DFT results

stannite Cu$_{2}$CdSnSe$_{4}$ in I-42m, tetragonal by r2SCAN+rVV10 → density 5.79 g/cm³, energy above competing phases 9 meV/atom, cohesive energy 3.42 eV/atom; vs expt.: density = 5.76 g/cm³ (tetragonal, experimental)
SrMg$_{2}$N$_{2}$ in P-3m1, trigonal by r2SCAN+rVV10 → density 3.83 g/cm³, energy above competing phases -42 meV/atom, cohesive energy 3.96 eV/atom
V$_{2}$O$_{5}$ in P321, trigonal by r2SCAN+rVV10 → density 2.49 g/cm³, cohesive energy 5.85 eV/atom; vs expt.: V2O5 (Pmmn): density = 3.357 g/cm³; V2O5 (orthorhombic, Pmmn): cohesive energy = 3802 kJ/mol (atomization energy at 0 K)
CsTl$_{7}$(TeO$_{3}$)$_{4}$ in P1, triclinic by r2SCAN+rVV10 → density 7.58 g/cm³, energy above competing phases 6 meV/atom, cohesive energy 3.65 eV/atom
TlSe in Fm-3m, cubic by DFT (PBEsol) → density 8.98 g/cm³, states at Fermi level 0.51 per eV per atom; vs expt.: TlSe (tetragonal, I4/mcm): density = 8.15 g/cm³
ScO(OH) in Pmn2$_{1}$, orthorhombic by DFT (r2SCAN) → density 3.41 g/cm³, energy above competing phases 12 meV/atom, cohesive energy 5.82 eV/atom; vs expt.: ScO(OH) (orthorhombic, Cmcm): density = 3020 kg/m³
Sc$_{6}$TlPbC$_{2}$ in Fm-3m, cubic by DFT (r2SCAN) → density 6.23 g/cm³, energy above competing phases -13 meV/atom, states at Fermi level 0.40 per eV per atom
Cs2KSc3Hf2S10 in C2/m by r2SCAN+rVV10 → density 3.88 g/cm³, energy above competing phases -1 meV/atom, cohesive energy 5.31 eV/atom